LaNiBe12 [Fm-3c]; r²SCAN+rVV10; density: 3.49 g/cm³; energy above competing phases: 26 meV/atom; cohesive energy: 4.14 eV/atom; states at Fermi level: 0.24 per eV per atom
Cs3Lu2Br9 [P-3m1]; PBE; volume: 39.0 Å³/atom
Mn2WBr7 [C2/m]; r²SCAN+U+rVV10; volume: 29.7 Å³/atom
LiIO4 [P2/c]; r2SCAN; density: 4.90 g/cm³; energy above competing phases: 112 meV/atom; cohesive energy: 3.09 eV/atom
Sr2CoRuO6 [I4/m]; r2SCAN; net magnetic moment: 0.00 μB/atom
NaPt6Zn4In [I4/mmm]; r2SCAN; bulk modulus: 166 GPa
CrNiAs [P-62m]; r2SCAN; shear modulus: 68 GPa; Young's modulus: 175 GPa
Sr2ScF7 [P2_1/c]; DD-r²SCANH with spin-orbit coupling; theoretical band gap: 12.44 eV
monoclinic SiAs; r²SCAN+rVV10; net magnetic moment: 0.00 μB/atom
Li4BeFeN4 [I222]; r2SCAN; volume: 9.2 Å³/atom
LiMnN [P4/nmm]; r2SCAN; largest atomic moment: 3.37 μB; magnetisation: 0.00 T
In3Cr4F12 [R-3m]; r²SCAN+U; formation energy: -2.44 eV/atom